Simulation summary

Formula  Space group  System  Method  Remark  Result
the reaction Ti(CH3CH(CH3)O)4* → Ti(CH3CH(CH3)O)3* + CH3CH(CH3)O* on Si-terminated C49-TiSi2(021) (axes a < c < b)  -  -  harmonic transition-state theory on RPBE//rev-vdW-DF2  -  common logarithm of the rate constant of the back reaction in s⁻¹ per site, at 300 °C and unit coverages 4.2; log10 of the reactive sticking probability at 300 °C -16.6
tetragonal (P42/nmc) Hf0.5Zr0.5O2 with Er on 6.25% of the cation sites and compensating vacancies on 1.56% of the O sites  -  clamped to the polar phase's (111) plane at +2% biaxial strain, in its own lowest orientation, one quasi-random Hf15Zr15Er2O63 cell  r²SCAN+rVV10  this method missed its lab check; the tetragonal cell is distorted, and is tetragonal only on average; functionals disagree widely  average low-frequency dielectric constant at constant strain 35.5; out-of-plane static dielectric constant (constant strain, fourfold axis ~55° from the surface normal) 26.4; smallest eigenvalue of the static εr tensor at zero strain change 19.8; intermediate principal value of the clamped static dielectric tensor 31.4; largest principal static dielectric constant at fixed strain 55.4
Hf0.5Zr0.5O2 in the polar orthorhombic Pca2_1 phase  -  biaxially strained (-1%) (101) film, one Hf16Zr16O64 special quasi-random supercell, monodomain state, direction 1 the long axis and direction 3 the polar axis, with P measured from fluorite  r²SCAN+rVV10  -  e33 (clamped-ion) 0.65 C m⁻²; internal-strain term of e33 -2.29 C m⁻²; frozen-ion elastic constant C33 445 GPa
the reaction Al(CH3CH(CH2)CH3)(N(CH3)2)* → Al(CH3CH(CH2)CH3)* + N(CH3)2* on Al-terminated Al3Ta(110)  -  -  rev-vdW-DF2  this method puts whole depositions too far uphill  reaction energy at infinite separation of the adsorbed species 0.52 eV
Ir_5 cluster on monolayer MoS2  -  non-reacted adsorption configuration  rev-vdW-DF2  the same calculation in r2SCAN+rVV10 missed its lab check; the program warned about an electronic state; the flat form isn't level  energy of the heaped or upright form less the flat-lying form -1.35 eV
aqueous conversion of [Ni(C2O4)(OH)(H2O)3]⁻ (octahedral, triplet, ligand bound by 2 carboxyl O) to [Ni(C2O4)(OH)(H2O)4]⁻ (octahedral, triplet, ligand bound by 1 carboxyl O)  -  balanced by liquid water; ligand, in any protonation state: oxalate  r²SCAN-D4/SMD//B3LYP-D4 with no outer waters  not checked against measurements  ΔG°(25 °C) 33.0 kJ mol⁻¹
a-Al2O3 slab with 7.2 surface OH per nm²  -  reaction [C4H10O3P]* + Mo(PhEt)2 → [C4H10O3P]Mo(PhEt)* + PhEt (Mo(PhEt)2 = bis(ethylbenzene)molybdenum) at a full inhibitor layer of butylphosphonic acid (bound by BuPO3H2 + OH* → PC4H10O3* + H2O; 5.4 per nm²), less one molecule per cell,, cell footprint 1.11 nm², gas pressure set to 10 Pa  transition-state theory on HSE06-D3(BJ)//r²SCAN+rVV10  not checked against measurements; from a constrained structure, not a true saddle; one patch of a glass that a learned potential made; the products lie above the transition state; the reference layer relaxed to a lower form; the slab has a lower form; with estimated vibrations  log10 of the reaction probability at 250 °C -23.2
the gas-phase dissociative ionization e⁻ + AlMe2(nBu) → AlMe(nBu) + CH3⁺ + 2 e⁻  -  -  CCSD(T)//ωB97X-D3(BJ)  not checked against measurements  thermochemical threshold at 0 K 13.36 eV
single Fe atom on freestanding 1T-SnS2 monolayer with one S vacancy in the top S layer  -  -  rev-vdW-DF2 on r²SCAN+rVV10 geometries  not checked against measurements  through-sheet diffusion barrier from above, starting at the landing site 0.54 eV; crossing barrier from the lower face to the upper face, with the landed adatom as initial state 1.33 eV; activation energy for penetration of the sheet from its lowest-energy site 1.75 eV
gas-phase dissociative electron attachment e⁻ + BEt → B + C2H5⁻  -  -  B2GP-PLYP-D3(BJ)//ωB97X-D3(BJ)  not checked against measurements  thermochemical threshold at 0 K 3.98 eV
monoclinic HfO2  -  fluorine–tin complex (FO–SnHf), net charge +1, at the O lattice position having 3 Hf atoms 2.04 to 2.14 Å away  r²SCAN  such values missed their lab check, which had only other elements; the frozen core may make Hf's shifts 10 to 20% too large  Hf 4f XPS binding energy shift from the pristine host (initial-state approximation, one atom 2.6 Å away from the defect center) 0.37 eV; Hf 4f XPS binding energy shift from the pristine host (initial-state approximation, one atom 2.7 Å away from the defect center) 0.49 eV
orthorhombic Pca2_1 ZrO2 with Gd and Si on 12.5% and 6.25% of the cation sites and compensating V_O on 3.12% of the O sites  -  at zero stress, single quasirandom Zr26Gd4Si2O62 supercell without domain walls, tensor axes: 1 long axis, 3 along P (P = 0 in fluorite)  r²SCAN+rVV10  the polar phase is strongly distorted  frozen-ion elastic constant C33 416 GPa
Bi/1H-MoSe2 monolayer with one upper-face Se monovacancy (one Bi atom, no substrate)  -  -  rev-vdW-DF2 on r²SCAN+rVV10 geometries  the same calculation in r2SCAN+rVV10 missed its lab check; the saddle is unconfirmed  saddle-point energy for passing through, measured from the free-atom limit 3.46 eV; energy relative to an adatom on the pristine sheet at the transition state for passing through 3.85 eV
alpha-SnO  P4/nmm  tin-site manganese (MnSn), dopant-favourable growth limit, (Δμ_Mn, Δμ_Sn) = (-1.19, 0) eV with respect to the elements  r²SCAN+rVV10 with HSE06 band edges  an unsure finite-size correction; not checked against measurements  defect formation energy ΔHD,q (q = +1, EF = EV) 0.94 eV; defect formation energy ΔHD,q (q = 0, EF = EV) 0.72 eV; defect formation energy at mid-gap 0.72 eV
layer-doped t-ZrO2 (P42/nmc, Y cation fraction 12.5%, adjacent cation planes parallel to the polar phase's ac plane filled in succession, charge compensated by vacancies on 3.12% of the O sublattice)  -  Zr28Y4O62 supercell, cell shape and volume relaxed to zero stress  r²SCAN+rVV10  the tetragonal cell is distorted, and is tetragonal only on average  mean Born dynamical charge of Y 4.02 e; mean Born dynamical charge of Zr 5.35 e; mean Born dynamical charge of O -2.68 e
Si(110), with one H on each top Si atom  -  etch step (*Si)(*SiH)2SiH + H2O(g) + H2O(g) → (*Si)(*SiH)SiH(OH) + *SiH2 + H2O(g) (H2O breaking the Si-Si chain bond, with a second H2O as the proton's relay), 1.25 nm² cell  HSE06-D3(BJ)//r²SCAN+rVV10  its k-points omit Γ, so the gap may be too wide  theoretical initial thin-slab band gap including surface states 2.51 eV; vacuum-aligned HOMO level of the starting slab -5.54 eV; E_LUMO − E_vac of the slab before reaction -3.03 eV; theoretical electronic gap of the thin slab model at the TS geometry, counting surface states 2.29 eV; theoretical thin-slab E_gap incl. surface states after reaction and desorption of any volatile product 2.49 eV; vacuum-referenced energy of the slab's highest occupied state after reaction and desorption of any volatile product -5.67 eV